Calculated properties

We ran PBEsol ΔSCF on r2SCAN+rVV10 geometries on a C atom (bonded to H, 2 C and Ru; one of 4 alike) of intact adsorbed tricarbonyl(1,3-cyclohexadiene)ruthenium on surface-hydroxylated m-HfO2(-111) (2.3 OH_t and 2.3 OH_br per nm²) (θ = 0.76 nm⁻²) (remark: not checked against measurements) and found that its core-level C 1s binding-energy shift (relative to C bonded to H, 2 C and Ru in gaseous Ru(chd)(CO)3, a mean over 4 such atoms) is -0.59 eV.